Computed values

| crystal | symmetry | theory | result |
|---|---|---|---|
| intermetallic Ta₃NiRu₂ | Cmmm, orthorhombic | DFT-r2SCAN | product of resistivity and electron mean free path along the least favourable axis 35.4 ×10⁻¹⁶ Ω m² |
| intermetallic DyMn₂ | Cmcm, orthorhombic | DFT-r2SCAN | product of resistivity and electron mean free path along the least favourable axis 33.2 ×10⁻¹⁶ Ω m²; transport spin polarization Pt 33 % |
| strontium iron silicide SrFe₄Si₆ | I4̄2m, tetragonal | DFT-r2SCAN | product of resistivity and electron mean free path along the least favourable axis 894 ×10⁻¹⁶ Ω m² |
| Pt2CuAu8 | C2/m | DFT-r2SCAN | product of resistivity and electron mean free path along the least favourable axis 12.4 ×10⁻¹⁶ Ω m² |
| SrMg2InSn2 | P-3m1 | DFT-r2SCAN | product of resistivity and electron mean free path along the least favourable axis 47.2 ×10⁻¹⁶ Ω m² |
| InTe | P4/m | r²SCAN+rVV10 | product of resistivity and electron mean free path along the least favourable axis 345 ×10⁻¹⁶ Ω m² |
| intermetallic Sc₃Ag₂Zn₇ | R3̄m, rhombohedral | DFT-r2SCAN | product of resistivity and electron mean free path along the least favourable axis 13.7 ×10⁻¹⁶ Ω m² |
| intermetallic CaLa₂In₂ | P4/mbm, tetragonal | DFT-r2SCAN | product of resistivity and electron mean free path along the least favourable axis 66.1 ×10⁻¹⁶ Ω m²; transport spin polarization Pt 10 % |
| Mn₂Co₂Ir₂GaAl | P4̄m2, tetragonal | DFT-r2SCAN | product of resistivity and electron mean free path along the least favourable axis 19.9 ×10⁻¹⁶ Ω m² |
| TiNb3In2C2 | P3m1 | DFT-r2SCAN | product of resistivity and electron mean free path along the least favourable axis 62.0 ×10⁻¹⁶ Ω m² |
| Ca2Co | I4/mmm | DFT-r2SCAN | product of resistivity and electron mean free path along the least favourable axis 154 ×10⁻¹⁶ Ω m² |
| intermetallic YPd₉Ag₂ | P4/mmm, tetragonal | DFT-r2SCAN | product of resistivity and electron mean free path along the least favourable axis 15.8 ×10⁻¹⁶ Ω m² |